Computed values

| crystal | system | method | remark | result |
|---|---|---|---|---|
| lone Mo adatom on Mo(110) capped with one pseudomorphic Ag monolayer | - | DFT (PBEsol) | not checked against measurements; the clean slab's structure differs between functionals; the added element's arrangement is assumed | adatom migration barrier for hopping in the most favourable direction 0.266 eV |
| fragmentation of gas-phase CF3CH=CF2 into neutral CF3CHCF and the atomic fluorine anion upon electron capture | parent molecule: 1,1,3,3,3-pentafluoropropene | CCSD(T)//ωB97X-D3(BJ) | not checked against measurements | thermochemical onset at 0 K 2.11 eV |
| interstitial O in amorphous In-Ga-Zn oxide (In:Ga:Zn = 1:3:2) | at a site where it rests at charge 0 as a peroxide ion, with O bonded to Ga at 1.87 Å, Zn at 2.03 Å, and O bonded to Zn at 2.13 Å, In at 2.20 Å | HSE06 hybrid DFT | a learned potential made the glass; not checked against measurements, and a related check on crystals missed; a single hole may be bound too weakly; one site in one model; includes a lasting rearrangement of the glass | (0/−1) CTL below the CBM 0.64 eV; (0/−1) CTL above the VBM 2.17 eV |
| free pair of neutral neon and gallium atoms | lowest electronic state found, the interaction energy over the bare nuclei's repulsion | scalar-relativistic r2SCAN | not checked against measurements | φ(r = 1.6 Å) 0.00119; φ(r = 1.8 Å) 0.000638; φ(r = 2 Å) 0.000347; φ(r = 2.2 Å) 0.000186; φ(r = 2.4 Å) 9.45e-05; φ(r = 2.6 Å) 4.4e-05 |